First-principles data

ordered Mg0.5Zn0.5O (No. 166) was studied in GGA-PBE, where its ΔE (vs. C2/m phase) equals 3.26 meV per atom.